First-principles data

* amorphous InGaZnO4, Zn atom (bonded to 4 O; 2.95 Å from the defect) at an O vacancy (charge +2; the missing O was bonded to 1 In, 1 Ga and 1 Zn; nearest metals In at 2.1 Å, Zn at 2.2 Å, Ga at 2.4 Å, Zn at 2.9 Å and Zn at 3.0 Å): LAK on r²SCAN geometries (remark: such values missed their lab check; a learned potential made the glass) nuclear quadrupole coupling constant C_Q of ⁶⁷Zn 23.3 MHz